DFT results

a shorted capacitor of polar (Pca21) Hf0.5Zr0.5O2 (001) between RuAl(110) electrodes, 8 cation planes thick, ordered alloy, CsCl-type RuAl strained to fit the film, abrupt single-domain model, polarization counted from cubic fluorite, with 1 O added for each outermost cation at its top interface by PBEsol on r2SCAN+rVV10 geometries (remark: not checked against measurements; an electrode reconstructed; such voltages were far off in lab checks, mostly with the wrong sign) → built-in voltage (top electron barrier minus bottom, at zero displacement field) -0.06 V
short-circuited TiN(111)/wz-Al0.67Sc0.33N(0001)/TiN(111) heterostructure with each electrode terminated by its Ti plane, 8 cation planes thick, ordered alloy with zigzag chains of the rarer cation, rock-salt TiN strained to fit the film, single domain, with Y in place of all the outermost cations at its top interface by TASK on r2SCAN+rVV10 geometries (remark: not checked against measurements; the electrode is strained by up to 5.6%; an interface reacted; carriers spilled into the film in r2SCAN+rVV10, so barriers and fields reflect a pinned band edge, not the interface; such voltages were far off in lab checks, mostly with the wrong sign) → built-in voltage (top electron barrier minus bottom, at zero displacement field) -1.21 V
short-circuited TiN(111)/Pca2_1-HfO2(001)/TiN(111) heterostructure with each electrode terminated by its Ti plane, 8 cation planes thick, rock-salt TiN strained to fit the film, abrupt single-domain model, polarization counted from cubic fluorite, with 1/2 F added for each outermost cation at its top interface by RPBE on r2SCAN+rVV10 geometries (remark: not checked against measurements; such voltages were far off in lab checks, mostly with the wrong sign) → built-in voltage (top electron barrier minus bottom, at zero displacement field) -0.10 V
(0001)-oriented wurtzite Al0.67Sc0.33N sandwiched between bottom Pt(111) and top Au(111) in short circuit, 8 cation planes thick, ordered alloy with zigzag chains of the rarer cation, fcc Pt and fcc Au strained to fit the film, abrupt single-domain model by TASK on r2SCAN+rVV10 geometries (remark: not checked against measurements; such voltages were far off in lab checks, mostly with the wrong sign) → built-in voltage (top electron barrier minus bottom, at zero displacement field) -0.08 V
polar Pca2_1 HfO2(111) slab between the (0001) faces of two ruthenium electrodes shorted together, 6 cation planes thick, hcp Ru strained to fit the film, abrupt single-domain model, polarization counted from cubic fluorite, with 1 O added for each outermost cation at its top interface by PBEsol on r2SCAN+rVV10 geometries (remark: not checked against measurements; such voltages were far off in lab checks, mostly with the wrong sign) → built-in voltage (top electron barrier minus bottom, at zero displacement field) 0.62 V
polar Pca2_1 Hf0.5Zr0.5O2(001) slab between the (110) faces of two molybdenum electrodes shorted together, 8 cation planes thick, ordered alloy, bcc Mo strained to fit the film, abrupt single-domain model, polarization relative to cubic fluorite, Nb replacing the metal in the top electrode's first plane by TASK on r2SCAN+rVV10 geometries (remark: not checked against measurements; such voltages were far off in lab checks, mostly with the wrong sign) → built-in voltage (top electron barrier minus bottom, at zero displacement field) -0.51 V
a shorted capacitor of polar (Pca21) ZrO2 (111) between Ru(0001) electrodes, 6 cation planes thick, hcp Ru strained to fit the film, abrupt single-domain model, polarization counted from cubic fluorite, with 1/2 O removed and 1/2 F added for each outermost cation at its top interface by r2SCAN+rVV10 (remark: not checked against measurements; such voltages were far off in lab checks, mostly with the wrong sign) → built-in voltage (top electron barrier minus bottom, at zero displacement field) -0.14 V
polar Pca2_1 Hf0.5Zr0.5O2(001) slab between the (110) faces of two tungsten electrodes shorted together, 8 cation planes thick, ordered alloy, bcc W strained to fit the film, abrupt single-domain model, polarization counted from cubic fluorite, with Sr in place of all the outermost cations and 1 O removed for each outermost cation at its top interface by PBEsol on r2SCAN+rVV10 geometries (remark: not checked against measurements; such voltages were far off in lab checks, mostly with the wrong sign) → built-in voltage (top electron barrier minus bottom, at zero displacement field) -0.14 V